Calculated properties

O6 Pa1 Rb2 W1 in Fm-3m; r2SCAN; magnetic moment: 0.10 μB/atom
Ca3BCNBr2 in Pnma; r2SCAN with spin–orbit coupling; valence spin splitting: 0.00 meV; valence spin splitting coefficient α: 0.00 eV Å; conduction spin splitting: 0.00 meV; conduction spin splitting coefficient α: 0.00 eV Å